[HSE06 hybrid DFT] Zn5NiO6 [C2/m]: magnetization M = 0.2 μ_B/atom